Computed values

1. La3Sn (space group I4/mmm): r2SCAN meta-GGA enthalpy of formation -0.52 eV per atom